Computed values

cubic SrNd₃Te₄ in Pm-3m by r²SCAN -> width of the clear window above the lowest plasmon 0.00 eV, width of the hyperbolic range of photon energy 0.00 eV, chroma C* 33, lightness L* 34, redness a* 24, yellowness b* -23
cubic KBa₃Ta₄O₁₂ in Im-3m by r²SCAN -> width of the clear window above the lowest plasmon 2.95 eV, width of the hyperbolic range of photon energy 0.00 eV, chroma C* 79, lightness L* 46, redness a* 65, yellowness b* 45
orthorhombic Li₁₆Cu₃₂GaGe₃Si₁₂ in Fmmm by r²SCAN -> width of the clear window above the lowest plasmon 0.00 eV, width of the hyperbolic range of photon energy 0.00 eV, chroma C* 49, lightness L* 60, redness a* 47, yellowness b* -13
cubic Li₂Hf₆CON₆ in Fm-3m by r²SCAN -> width of the clear window above the lowest plasmon 0.82 eV, width of the hyperbolic range of photon energy 0.00 eV, chroma C* 26, lightness L* 40, redness a* -5, yellowness b* -25
monoclinic TaW₂O₇F₂ in C2 by r²SCAN -> width of the clear window above the lowest plasmon 1.82 eV, width of the hyperbolic range of photon energy 0.18 eV, chroma C* 13, lightness L* 30, redness a* -1, yellowness b* -13
monoclinic NaCa₃Nb₄O₁₂ in Pm by r²SCAN -> width of the clear window above the lowest plasmon 2.59 eV, width of the hyperbolic range of photon energy 0.00 eV, chroma C* 44, lightness L* 24, redness a* 43, yellowness b* -8
hexagonal Tl₂NbS₂ in P6₃/mmc by r²SCAN -> width of the clear window above the lowest plasmon 0.00 eV, width of the hyperbolic range of photon energy 0.37 eV, chroma C* 8, lightness L* 67, redness a* 7, yellowness b* -4
monoclinic Bi₇Ga₂O₁₁ in Cc by r²SCAN -> width of the clear window above the lowest plasmon 0.00 eV, width of the hyperbolic range of photon energy 0.54 eV, chroma C* 7, lightness L* 56, redness a* 2, yellowness b* -7
Li3Ti4O8 in Cm by r²SCAN -> width of the clear window above the lowest plasmon 0.00 eV, width of the hyperbolic range of photon energy 0.65 eV, chroma C* 19, lightness L* 65, redness a* -16, yellowness b* 10
cubic Sc₇Se₈ in Fm-3m by r²SCAN -> width of the clear window above the lowest plasmon 0.00 eV, width of the hyperbolic range of photon energy 0.00 eV, chroma C* 29, lightness L* 37, redness a* 10, yellowness b* -27
tetragonal TeSe in P4/nmm by r²SCAN+rVV10 -> width of the clear window above the lowest plasmon 0.02 eV, width of the hyperbolic range of photon energy 0.98 eV, chroma C* 8, lightness L* 84, redness a* 5, yellowness b* -6
Ba2TiMoO6 in Fm-3m by r²SCAN -> width of the clear window above the lowest plasmon 0.02 eV, chroma C* 21, lightness L* 30, redness a* 11, yellowness b* -17, least plasma energy over polarisations 0.74 eV
cubic Sc₁₉Zr₈N₂₆ in Fm-3m by r²SCAN -> width of the clear window above the lowest plasmon 0.00 eV, width of the hyperbolic range of photon energy 0.00 eV, chroma C* 36, lightness L* 44, redness a* 35, yellowness b* 1
tetragonal Ca₂Th₄P₅ in I4/mmm by r²SCAN -> width of the clear window above the lowest plasmon 0.00 eV, width of the hyperbolic range of photon energy 0.00 eV, chroma C* 13, lightness L* 52, redness a* -2, yellowness b* -13
trigonal Ba₂Y₃Te₄F₂ in P-3m1 by r²SCAN+rVV10 -> width of the clear window above the lowest plasmon 0.00 eV, width of the hyperbolic range of photon energy 0.18 eV, chroma C* 16, lightness L* 34, redness a* 8, yellowness b* -14
rhombohedral Mg₃VO₂N₂ in R-3m by r²SCAN -> width of the clear window above the lowest plasmon 0.29 eV, width of the hyperbolic range of photon energy 0.13 eV, chroma C* 13, lightness L* 49, redness a* 2, yellowness b* -13